the study of doping limits (r²SCAN, against HSE06's band edges) predicts that monoclinic CdCu₂SSnTe₃ (Cm, no. 8) has an n-type doping limit below the CBM of 0.19 eV, a p-type Fermi-level pinning energy above the valence-band maximum of 0.02 eV and a higher of the two doping limits, each measured into the gap from its band edge of 0.19 eV.

the study of doping limits (r²SCAN+rVV10, against HSE06's band edges) gives orthorhombic InScTe₃ (Cmc2₁, no. 36) an n-type doping limit below the CBM of 0.00 eV, a p-type Fermi-level pinning energy above the valence-band maximum of -0.24 eV and a lower of the n-type and p-type doping limits of -0.24 eV.

the study of doping limits (r²SCAN+rVV10, against HSE06's band edges) predicts that monoclinic Cd₂Mg₂SeTe₃ (C2, no. 5) has an n-type doping limit below the CBM of -0.121 eV and a p-type Fermi-level pinning energy above the valence-band maximum of 0.18 eV.

the study of doping limits (r²SCAN+rVV10, against HSE06's band edges) predicts that tetragonal La₂SrTe₄ (I4̄2d, no. 122) has an n-type doping limit below the CBM of -0.091 eV and a p-type Fermi-level pinning energy above the valence-band maximum of 0.97 eV.

the study of doping limits (r²SCAN, against HSE06's band edges) predicts that SrTm2O4 (Pnma) has an n-type doping limit below the CBM of 0.29 eV and a p-type Fermi-level pinning energy above the valence-band maximum of 0.43 eV.

the study of doping limits (r²SCAN+rVV10, against HSE06's band edges) gives orthorhombic Cd₂MgSe₃ (Imm2, no. 44) an n-type doping limit below the CBM of -0.57 eV and a p-type Fermi-level pinning energy above the valence-band maximum of 0.09 eV.

the study of doping limits (r²SCAN+rVV10, against HSE06's band edges) predicts that Tl2HgSiSe4 (I-42m) has an n-type doping limit below the CBM of 0.341 eV.

the study of doping limits (r²SCAN, against HSE06's band edges) gives hexagonal GaLuO₃ (P6₃cm, no. 185) an n-type doping limit below the CBM of -0.33 eV and a p-type Fermi-level pinning energy above the valence-band maximum of 1.34 eV.

the study of doping limits (r²SCAN+rVV10, against HSE06's band edges) gives Sm3TmO6 (R-3) an n-type doping limit below the CBM of 0.14 eV and a p-type Fermi-level pinning energy above the valence-band maximum of 0.47 eV.

the study of doping limits (r²SCAN+rVV10, against HSE06's band edges) predicts that orthorhombic BiInTe (Pnma, no. 62) has an n-type doping limit below the CBM of -0.22 eV and a p-type Fermi-level pinning energy above the valence-band maximum of -0.16 eV.

the study of doping limits (r²SCAN+rVV10, against HSE06's band edges) gives tetragonal Hg₃S₄Zn (I4̄2m, no. 121) an n-type doping limit below the CBM of -0.57 eV and a p-type Fermi-level pinning energy above the valence-band maximum of 0.08 eV.

the study of doping limits (r²SCAN+rVV10, against HSE06's band edges) predicts that CdSeO3 (Pnma) has an n-type doping limit below the CBM of 1.31 eV and a p-type Fermi-level pinning energy above the valence-band maximum of 0.77 eV.

the study of doping limits (r²SCAN, against HSE06's band edges) predicts that chalcopyrite-type CuN₂P has an n-type doping limit below the CBM of 2.32 eV, a p-type Fermi-level pinning energy above the valence-band maximum of -1.36 eV and a lower of the n-type and p-type doping limits of -1.36 eV.

the study of doping limits (r²SCAN, against HSE06's band edges) gives tetragonal AgCu₂PSe₄ (I4̄2m, no. 121) an n-type doping limit below the CBM of 0.809 eV and a p-type Fermi-level pinning energy above the valence-band maximum of -0.75 eV.

the study of doping limits (r²SCAN+rVV10, against HSE06's band edges) gives monoclinic In₂Se₄Sn (C2/m, no. 12) an n-type doping limit below the CBM of 0.10 eV, a p-type Fermi-level pinning energy above the valence-band maximum of -0.17 eV and a lower of the n-type and p-type doping limits of -0.17 eV.

the study of doping limits (r²SCAN, against HSE06's band edges) gives orthorhombic AsLa₃S₆ (Cmc2₁, no. 36) an n-type doping limit below the CBM of 1.077 eV.